Simulation summary

According to DFT-LDA, tetragonal SnZnCs2Se4 (space group I-42m) has a bulk modulus B of 28 GPa.
At the SevenNet-0 (machine-learned potential) level, orthorhombic Cu6Ni2Ru3Co3 (space group Amm2) (remark: doubtful: it relaxed to a cell whose proportions differ from the given one's by over 8%) shows a bulk modulus B of 160 GPa.
At the GGA-PBEsol level, rhombohedral ZnK2Rb2P2 (space group R3m) shows a bulk modulus B of 17 GPa.
At the PET-OMAD-S (machine-learned potential) level, PtSiS (space group Pca21) shows a bulk modulus B of 154 GPa.
At the PET-OMat-S (machine-learned potential) level, AuSbTe (space group C2/m) shows a bulk modulus B of 22 GPa.
According to PET-MAD-S 1.6 (machine-learned potential), trigonal ordered BeHg0.5Zn0.5Te2 (space group P3m1) has a bulk modulus B of 48 GPa.
At the GGA-PBEsol level, tetragonal AlRu4Nb3 (space group P4/mmm) shows a bulk modulus B of 241 GPa.
According to GGA-PBEsol, orthorhombic Pd3K2Se4 (space group Fmmm) has a bulk modulus B of 23 GPa.
According to PET-MAD-S 1.6 (machine-learned potential), orthorhombic Ti5SiCN3 (space group Imm2) has a bulk modulus B of 212 GPa.
At the GFN1-xTB (tight binding) level, monoclinic Ga2AlIn3P6 (space group Cm) shows a bulk modulus B of 72 GPa.
According to SevenNet-l3i5 (machine-learned potential), orthorhombic ZnAg2F5 (space group Cmcm) has a bulk modulus B of 40 GPa.
At the PET-MAD-S 1.6 (machine-learned potential) level, monoclinic SnGeSiC7 (space group Cm) shows a bulk modulus B of 237 GPa.
According to GGA-PBEsol, monoclinic yttrium(III) selenide (Y2Se3) (space group C2/c) has a bulk modulus B of 48 GPa.
At the GGA-PBEsol level, orthorhombic W3NbTa2 (space group Cmmm) shows a bulk modulus B of 259 GPa.
At the MACE-MPA-0 (machine-learned potential) level, tetragonal Ni8Nb (space group I4/mmm) shows a bulk modulus B of 210 GPa.
At the GGA-PBEsol level, hexagonal LaB2 (space group P6/mmm) shows a bulk modulus B of 132 GPa.